{"formula": "ZrGeO₄", "sg": "P4̄m2, no. 115", "xc": "GW (G0W0@PBE)", "theoretical VBM–CBM gap [eV]": 2.01}
{"formula": "MoNbN2", "sg": "P-6m2", "xc": "r2SCAN+rVV10", "theoretical VBM–CBM gap [eV]": 0.00}
{"formula": "4H diamond (C)", "case": "under uniaxial strain of +1.6% in the [0001] direction, other dimensions fixed", "measured": "unstrained C (diamond): band gap = 5.5 eV (indirect, CVD diamond, EELS)", "xc": "rSCAN", "theoretical VBM–CBM gap [eV]": 4.82}
{"formula": "ZnCdAsCl", "sg": "P6̄m2, no. 187", "xc": "HSEsol", "theoretical VBM–CBM gap [eV]": 0.00}